When Cl2CuFV [C2/m] (1.5 GPa) is calculated with r2SCAN meta-GGA, the lattice constant a is 7.958 Å, the lattice constant b is 6.759 Å, the lattice constant c is 6.676 Å, the density is 3.930 g/cm³, the mean distance to the nearest neighbour is 2.232 Å and the shortest distance from Cu to its first shell of neighbours is 2.394 Å.